First-principles data

A W atom (bonded to 6 F, and to O of the surface) of intact adsorbed WF6 on pristine (-111) facet of m-ZrO2 (adsorbate coverage of 0.75 per nm²) was studied in r2SCAN+rVV10 (remark: at best metastable, as a reacted form is lower), where its d_min(W–F) equals 1.82 Å, its maximum W–F bond length equals 2.08 Å, its bond length between adsorbate W and surface O equals 1.86 Å and its z coordinate relative to the highest non-hydrogen atom of the slab without adsorbate equals 1.5 Å.